DFT results

HCHO(ads) → HCO(ads) + H(ads) on acetylacetonate-covered Ir(111) (3.1 ligands/nm²), 1.61 nm² cell, acac: acetylacetonate by harmonic transition-state theory on rev-vdW-DF2 (remark: this method missed its lab check on clean surfaces' barriers; the layer rearranges into a higher form than its reference, and a lower one may exist; the layer has a lower arrangement that the search missed; the search may have missed a lower arrangement of the layer; the saddle is mainly another motion than the bond's breaking) => log10(kf/s⁻¹) at 200 °C 12.1, log10(kf/s⁻¹) at 300 °C 12.2, log10(kf/s⁻¹) at 400 °C 12.3
reaction Ru(Me-amd)2(CO)2* → Ru(Me-amd)(CO)2* + Me-amd* on Ru(0001) precovered with 15.7 Zn per nm², 1.59 nm² cell, Me-amd: N,N'-dimethylacetamidinate by harmonic transition-state theory on optB88-vdW//rev-vdW-DF2 (remark: the same calculation in rev-vdW-DF2 missed its lab check on clean surfaces' barriers; DFT didn't follow the whole path; may be too fast, as any rise to the separated fragments isn't counted) => log10(kf/s⁻¹) at 200 °C 4.9, log10(kf/s⁻¹) at 300 °C 5.8, log10(kf/s⁻¹) at 400 °C 6.5, log₁₀ of the surface reaction probability per collision from the gas phase at 300 °C -6.4
reaction Rh(CH2CHCHCH2)(Cp)* → Rh(CH2CHCCH2)(Cp)* + H* on Rh(111) precovered with 1.9 (Cp) per nm², lateral cell area: 1.57 nm² by harmonic transition-state theory on optB88-vdW//rev-vdW-DF2 (remark: the same calculation in rev-vdW-DF2 missed its lab check on clean surfaces' barriers; an adsorbate's ring lies on the surface, and has nearly left its metal; an adsorbed state may be short-lived; DFT didn't follow the whole path; may be too fast, as any rise to the separated fragments isn't counted) => log10(kf/s⁻¹) at 200 °C 4.1, log10(kf/s⁻¹) at 300 °C 5.5, log10(kf/s⁻¹) at 400 °C 6.5
MoO2I2 + Al → MoO2I + AlI reaction with all species adsorbed on Mo(111) by harmonic transition-state theory on rev-vdW-DF2 (remark: this method missed its lab check on barriers; a bond is so stretched that an adsorbate may be little more than its pieces; the barrier may be far too high, as the path may not begin at the reactant's lowest pose) => log10 of the site-normalized forward rate constant in s⁻¹ at unit coverages, 200 °C 1.7, log10 of the site-normalized forward rate constant in s⁻¹ at unit coverages, 300 °C 3.7, log10 of the site-normalized forward rate constant in s⁻¹ at unit coverages, 400 °C 5.0